First-principles data

When chalcopyrite copper aluminum selenide is calculated with PBEsol, the second-order elastic constant C44 is 40.45 GPa, the max. Γ phonon freq. (computed cell) is 359.8 1/cm, the Poisson's ratio from the Hill-averaged bulk and shear moduli is 0.323, the speed of sound (longitudinal, polycrystalline) is 4.827 km s⁻¹, the polycrystalline transverse sound velocity is 2.469 km s⁻¹ and the Debye temperature from elastic constants is 296.9 K.
We ran PET-OMAD-S (machine-learned potential) on trigonal Pb2CdS2Se (No. 164) and found that its second-order elastic constant C44 is 32.47 GPa, its Poisson's ratio from the Hill-averaged bulk and shear moduli is 0.329, its speed of sound (longitudinal, polycrystalline) is 3.435 km s⁻¹, its polycrystalline transverse sound velocity is 1.733 km s⁻¹ and its Debye temperature from elastic constants is 199.6 K.
We ran PBEsol on half-Heusler TiNiGe (F-43m) and found that its second-order elastic constant C44 is 99.85 GPa, its Poisson's ratio from the Hill-averaged bulk and shear moduli is 0.263, its speed of sound (longitudinal, polycrystalline) is 6.420 km s⁻¹, its polycrystalline transverse sound velocity is 3.643 km s⁻¹ and its Debye temperature from elastic constants is 493.8 K.
We ran CHGNet 0.3.0 (machine-learned potential) on tetragonal ZrAu2 (No. 139) and found that its second-order elastic constant C44 is 2.91 GPa and its Poisson's ratio from the Hill-averaged bulk and shear moduli is 0.459.